formula, space group, case, functional, remark, ²⁹Si Fermi contact term [MHz], A_dip(²⁹Si) (A∥ = A_iso + 2A_dip) [MHz]
3C-SiC, F-43m, "Sc on Si's site, 3C polytype, charge 0, spin 1/2, about C3v symmetry, nucleus: Si with 4 C at 1.87 to 1.88 Å, 1.87 Å from the atom with the most spin, mean of 3 alike", DD-PBE0 on HSE06 geometries, the isotropic part lacks core polarization, 23.4, 0.82